Within PBEsol+DMFT, manganese ditelluride (R-3m) is found to have a largest long-lived d-shell local moment in the paramagnetic state of 3.298 μB and a largest equal-time local magnetic moment of any d shell of 3.497 μB.
Li2PbSnS2Se2 (P2) (-0.75% biaxial strain in the (001) plane) was studied in PET-OMat-S (machine-learned potential) (remark: doubtful: it relaxed to a cell whose proportions differ from the given one's by over 8%), where its atomic volume equals 24.8 Å3/atom.
Within PBEsol, Ru2CoAl3 (P4/mmm) is found to have an atomic volume of 12.6 Å3/atom.
Within PET-OMat-S (machine-learned potential), intermetallic CrNi<sub>8</sub> (I4/mmm) is found to have an atomic volume of 10.8 Å3/atom.